Calculated properties

When Mg₂TeSe (R3̄m, rhombohedral) is calculated with r²SCAN, the enthalpy of formation is -1.19 eV atom⁻¹.

We ran HSE on CuGaSeS (I2₁2₁2₁, orthorhombic) and found that its enthalpy of formation is -0.68 eV atom⁻¹.

We ran GGA-PBE on VIr2 (Immm) and found that its enthalpy of formation is -0.37 eV atom⁻¹.

When K2PtBi2 (Cmcm) is calculated with r2SCANh, the enthalpy of formation is -0.48 eV atom⁻¹.

When ScZrCoSi2 (C2/m) is calculated with r²SCAN, the enthalpy of formation is -0.86 eV atom⁻¹.

As measured, BeB2 (phase not stated) has a formation enthalpy of -15.5 kcal/mol (298 K). We ran GGA-PBE on BeB₂ (beryllium diboride) (R3̄m, rhombohedral) and found that its enthalpy of formation is 0.06 eV atom⁻¹.

We ran r²SCAN on VTc (Fd3̄m, cubic) and found that its enthalpy of formation is -0.28 eV atom⁻¹.

We ran r2SCAN+U on Th₈Mo₄O₁₅(O₂)(PO₄)₈ (P1, triclinic) and found that its enthalpy of formation is -2.98 eV atom⁻¹.